Computed values

Within SCAN+rVV10, a (11-20) surface slab of Ba2AuCu (~9 Å thick) is found to have a density of states N(E) averaged over approximately EF ± 0.2 eV of 0.639 states/eV per atom.

monoclinic La2Ni3Ga2 (P21/m) was studied in DFT-LDA, where its density of states N(E) averaged over approximately EF ± 0.4 eV equals 0.680 states/eV per atom.

hexagonal Zr2V3Ru (P63/mmc) was studied in GGA-PBEsol, where its V/N equals 16.0 Å^3/atom.

A Ge_C center in rhombohedral CdCN2 (R-3m) (substituted fraction x = 1/16) was studied in r2SCAN+D3(BJ)-ATM, where its ΔE_sub equals 3.19 eV.

Within HSE06 hybrid DFT, a (11-20) slab of rhombohedral ScZrN2 (R-3m) (t_film = 6.4 Å) is found to have a density of states N(E) averaged over approximately EF ± 0.2 eV of 0.412 states/eV per atom.

A W_Sn center in stannite Cu2ZnSnS4 (substituted fraction x = 1/5) was studied in DFT-LDA, where its computed occupied-unoccupied gap equals 0.000 eV.

A neutral V_Si center in hexagonal Nb2Ni3Si (P63/mmc) (36-atom cell, chemical potentials of the pure elements) was studied in MACE-MPA-0 (machine-learned potential), where its energy of formation equals 3.67 eV.

Zr12C6AsP2Se3 (P-62m) was studied in GGA-PBEsol, where its density of states N(E) averaged over approximately EF ± 0.4 eV equals 0.383 states/eV per atom and its alloy formation enthalpy from the P-6m2 parent compounds Zr4C2PSe and Zr4C2AsSe equals 2.741 meV per atom.

Within r2SCAN+rVV10, a (100) slab of tetragonal Ba4PBiO (I4mm) (t_film = 12.8 Å) (remark: doubtful: it includes the strain energy of another functional's geometry) is found to have a γ_surf of 0.68 J/m2.

Within N12, a Co_Cu center in tetragonal Pt3Cu2Al10 (I4/mmm) (substituted fraction x = 1/4) is found to have a density of states N(E) averaged over approximately EF ± 0.4 eV of 0.391 states/eV per atom.

A nanosheet of Pb2CdO2I2 was studied in r2SCAN meta-GGA, where its unit-cell parameter a equals 4.039 angstrom, its b lattice parameter equals 12.59 angstrom and its separation of the outermost nuclei along the surface normal equals 4.503 angstrom.

A (001) slab of trirutile WV2O6 (t_film = 17.2 Å) was studied in r2SCAN meta-GGA (remark: doubtful: the cells may differ in a second way, such as a distortion that only some of them made, so their differences needn't come from the stated change), where its magnetic moment equals 0.33 μ_B/atom.

Within PET-MAD-S 1.6 (machine-learned potential), BaSrY2F10 (C2/m) is found to have a formation energy of -4.27 eV per atom.

Within AM05, a neutral O vacancy (site 1 of 6) in CuZn2WO6 (P1) (30-atom cell) is found to have a total spin magnetic moment of the cell of 1 μ_B and a maximum local spin moment of 0.372 μ_B.

A Ga_Zn center in trigonal LaAuZnAs2 (P3m1) (substituted fraction x = 1/9) was studied in r2SCAN meta-GGA, where its ΔE_sub equals 0.68 eV.

A (100) slab of orthorhombic Ir5Pt (Cmmm) (t_film = 7.7 Å) was studied in rev-vdW-DF2 (remark: doubtful: it includes the strain energy of another functional's geometry), where its γ_surf equals 3.24 J/m2.

A (010) slab of orthorhombic YNiAl3 (Pnma) (t_film = 6.0 Å) was studied in r2SCAN meta-GGA, where its γ_surf equals 1.60 J/m2.

Within PBEsol+DMFT, a (110) slab of tetragonal V3Mn2Fe (P4/mmm) (t_film = 8.0 Å) is found to have a maximum long-time d-shell magnetic moment in the paramagnetic phase of 1.926 μ_B, a largest instantaneous d-shell moment m_inst of 2.778 μ_B and a quasiparticle mass enhancement 1/Z of 2.365.

Within SCAN0, a neutral V_In center (site 1 of 2) in monoclinic In2AlP3 (P21) (24-atom supercell) (remark: doubtful: the moment doesn't fit the electron count, so bands are partly filled on this k-mesh) is found to have a computed max. energy gap near EF of 1.367 eV, a computed occupied-unoccupied gap of 0.000 eV, a total spin magnetic moment of the cell of 1.5 μ_B and a maximum local spin moment of 0.340 μ_B.

Within GGA-PBEsol, rhombohedral Mn4Co8Ga3Al (R-3m) is found to have a density of states N(E) averaged over approximately EF ± 0.4 eV of 0.685 states/eV per atom, a spin polarization ratio near the Fermi energy of 62.51 % and a maximum local spin moment of 2.644 μ_B.

cubic ZrRhZnIn (F-43m) was studied in GGA-PBEsol, where its elastic modulus C44 equals 69.23 GPa and its isotropic Poisson ratio (VRH) equals 0.393.

Within vdW-DF2, a Bi_Pt center in tetragonal Sr2TiPtO6 (I4/m) (substituted fraction x = 1/4) (remark: doubtful: it includes the strain energy of another functional's geometry) is found to have a ΔE_sub of -0.40 eV.

Within HSE06 hybrid DFT, a (010) slab of monoclinic YWO4 (C2/c) (t_film = 16.4 Å) is found to have a computed E_gap of 0.00 eV.

Within HSE06 hybrid DFT, a Ca_Fe center (site 1 of 2) in orthorhombic Fe3O4 (Amm2) (substituted fraction x = 1/18) is found to have a spin polarization ratio near the Fermi energy of -33.01 %, a total spin magnetic moment of the cell of 4 μ_B and a maximum local spin moment of 4.109 μ_B.